Calculated properties

According to vdW-DF-cx, cubic Ta3Ru in Pm-3n has a density of states within about 0.2 eV of the Fermi level of 0.607 states/eV per atom and an energy relative to the P4/mmm structure of 16.02 meV/atom. At the HSE06 level, orthorhombic PtNi2 in Cmcm shows a density of states within about 0.2 eV of the Fermi level of 0.312 states/eV per atom, a spin polarisation near the Fermi level of -16.11 % and a largest spin moment on one atom of 1.189 μB. At the HSE06 level, gamma-TiAl in P4/mmm (+2.4% [001]/[110] shear strain) shows a density of states within about 0.2 eV of the Fermi level of 0.554 states/eV per atom, a mean Fermi velocity of 5.431 10⁵ m/s, an energy relative to the unstrained cell of 3.707 meV/atom and a shear stress of 3.082 GPa. At the SCAN+rVV10 level, orthorhombic Hf4N in Cmmm shows a density of states within about 0.2 eV of the Fermi level of 0.434 states/eV per atom.